Computed values

the C54 TiSi2(001) / 7 atomic planes of Ti-terminated rock-salt TiN(111) / C54 TiSi2(001) junction, listed from the bottom up, matched at 3:7:3 surface cells, strained by up to 3%, each crystal's close-packed rows turned from the last one's by 18° then 18°, with a the shortest axis and c the longest by DFT (PBEsol) (remark: the same calculation in r2SCAN missed its lab check; an idealized interface) -> W_ad (TiN/upper TiSi2) 4.02 J/m^2